crystal & symmetry & system & method & result \\
\hline
Y2Pt9Sb & P4/mmm & Ti_Y center, 1 out of 4 & HSE06 & DOS within ~0.4 eV of EF 0.334 states/eV per atom \\
CoCuInSb & Pmn2_1 & - & r2SCAN & θD from elastic constants 301.8 K \\
SnTe & P63/mmc & (11-20) surface, 10.8 Å film & mBEEF & DOS within ~0.2 eV of EF 0.221 states/eV per atom \\
Pb2SnS3 & Pmmn & (010) surface, 18.6 Å thick layer & HISS & calculated electronic band gap 1.79 eV \\